Calculated properties

According to r2SCAN, Ga2MgSrSi in #44 has a distance between the nearest gallium and silicon atoms of 2.46 angstrom, a nearest-neighbour spacing d(Ga–Ga) of 2.66 angstrom, a distance between the nearest magnesium and silicon atoms of 2.68 angstrom and a distance between the nearest strontium and silicon atoms of 3.35 angstrom. According to r2SCAN, Ir3RuHf4 in #139 has a distance between the nearest hafnium and iridium atoms of 2.72 angstrom and a distance between the nearest hafnium and ruthenium atoms of 2.82 angstrom. At the r2SCAN level, Al3Ga2Zn2 in #12 shows a distance between the nearest zinc and aluminum atoms of 2.76 angstrom and a distance between the nearest zinc and gallium atoms of 2.79 angstrom. At the r2SCAN level, InMo2O7F in P2/c shows a distance between the nearest molybdenum and oxygen atoms of 1.71 angstrom and a distance between the nearest indium and fluorine atoms of 2.07 angstrom. According to r2SCAN, Ru4GdB4 in #142 has a nearest-neighbour spacing d(B–B) of 1.80 angstrom, a distance between the nearest ruthenium and boron atoms of 2.13 angstrom and a distance between the nearest gadolinium and ruthenium atoms of 2.92 angstrom. At the r2SCAN+rVV10 level, UAcRb2Se4 in #10 shows a distance between the nearest uranium and selenium atoms of 2.99 angstrom, a distance between the nearest actinium and selenium atoms of 3.10 angstrom and a distance between the nearest rubidium and selenium atoms of 3.42 angstrom. At the r2SCAN level, Rh2Sc3Si4 in #62 shows a distance between the nearest rhodium and silicon atoms of 2.34 angstrom, a nearest-neighbour spacing d(Si–Si) of 2.39 angstrom and a distance between the nearest scandium and silicon atoms of 2.64 angstrom. According to r2SCAN, Sc2Pd2Sn in R-3m has a distance between the nearest scandium and palladium atoms of 2.74 angstrom and a distance between the nearest palladium and tin atoms of 2.89 angstrom. According to r2SCAN, RbAcTiO4 in P21/m has a distance between the nearest titanium and oxygen atoms of 1.79 angstrom, a distance between the nearest actinium and oxygen atoms of 2.48 angstrom and a distance between the nearest rubidium and oxygen atoms of 2.84 angstrom. At the r2SCAN+rVV10 level, NpMnRbS4 in #11 shows a distance between the nearest manganese and sulfur atoms of 2.22 angstrom, a distance between the nearest neptunium and sulfur atoms of 2.72 angstrom and a distance between the nearest rubidium and sulfur atoms of 3.26 angstrom. At the r2SCAN level, PbPdSiP4O14 in #11 shows a distance between the nearest phosphorus and oxygen atoms of 1.50 angstrom, a distance between the nearest silicon and oxygen atoms of 1.74 angstrom, a distance between the nearest palladium and oxygen atoms of 2.00 angstrom and a distance between the nearest lead and oxygen atoms of 2.46 angstrom. At the r2SCAN+rVV10 level, In2Ba5As6 in #55 shows a nearest-neighbour spacing d(As–As) of 2.50 angstrom, a distance between the nearest indium and arsenic atoms of 2.67 angstrom and a distance between the nearest barium and arsenic atoms of 3.30 angstrom. At the r2SCAN+rVV10 level, In3Tl2CsI6 in #12 shows a distance between the nearest indium and iodine atoms of 3.16 angstrom, a distance between the nearest thallium and iodine atoms of 3.29 angstrom and a distance between the nearest cesium and iodine atoms of 3.71 angstrom. According to r2SCAN, IrMgSr3O6 in #167 has a distance between the nearest iridium and oxygen atoms of 2.02 angstrom, a distance between the nearest magnesium and oxygen atoms of 2.17 angstrom and a distance between the nearest strontium and oxygen atoms of 2.47 angstrom. At the r2SCAN+rVV10 level, PuCl2F in #160 shows a distance between the nearest plutonium and fluorine atoms of 2.35 angstrom, a distance between the nearest plutonium and chlorine atoms of 2.92 angstrom and a distance between the nearest chlorine and fluorine atoms of 2.93 angstrom. At the r2SCAN level, ZnRh4Ni5 in #12 shows a distance between the nearest nickel and rhodium atoms of 2.51 angstrom, a nearest-neighbour spacing d(Ni–Ni) of 2.54 angstrom and a distance between the nearest rhodium and zinc atoms of 2.59 angstrom. According to r2SCAN+rVV10, CuRb2Br3Cl in #71 has a distance between the nearest copper and chlorine atoms of 2.48 angstrom, a distance between the nearest copper and bromine atoms of 2.55 angstrom and a distance between the nearest rubidium and bromine atoms of 3.38 angstrom. According to r2SCAN+rVV10, Ag3InZrTe4 in P-43m has a distance between the nearest zirconium and tellurium atoms of 2.74 angstrom, a distance between the nearest silver and tellurium atoms of 2.86 angstrom and a distance between the nearest indium and tellurium atoms of 3.09 angstrom. At the r2SCAN+rVV10 level, LuCsP2S6 in #2 shows a distance between the nearest phosphorus and sulfur atoms of 2.02 angstrom, a distance between the nearest lutetium and sulfur atoms of 2.63 angstrom and a distance between the nearest cesium and sulfur atoms of 3.47 angstrom. According to r2SCAN, W4Ta5 in #139 has a nearest-neighbour spacing d(W–W) of 2.75 angstrom and a nearest-neighbour spacing d(Ta–Ta) of 2.80 angstrom. At the r2SCAN level, Sn6AuTi10 in #162 shows a distance between the nearest titanium and gold atoms of 2.66 angstrom, a distance between the nearest titanium and tin atoms of 2.79 angstrom and a nearest-neighbour spacing d(Ti–Ti) of 2.80 angstrom. According to r2SCAN, Au4CuPd7 in #2 has a nearest-neighbour spacing d(Pd–Pd) of 2.73 angstrom, a distance between the nearest copper and gold atoms of 2.75 angstrom and a distance between the nearest palladium and gold atoms of 2.76 angstrom. According to r2SCAN+rVV10, BiGaIn in #107 has a distance between the nearest indium and gallium atoms of 3.07 angstrom and a distance between the nearest gallium and bismuth atoms of 3.20 angstrom. At the r2SCAN level, BiMg4 in #87 shows a nearest-neighbour spacing d(Mg–Mg) of 3.17 angstrom and a distance between the nearest magnesium and bismuth atoms of 3.24 angstrom.